Simulation summary

r2SCAN predicts that AlN₃Zr₂ in Immm, No. 71 has a lowest Γ-point phonon frequency excluding acoustic modes (imaginary reported as negative) of 89.03 cm^-1.
r2SCAN gives Al₃AsIn₂Sb₄ in R3m, No. 160 a lattice parameter a of 4.403 Å, a unit-cell edge length c of 54.15 Å, a density of 4.782 g/cm3 and an average distance from each atom to its closest neighbor of 2.669 Å.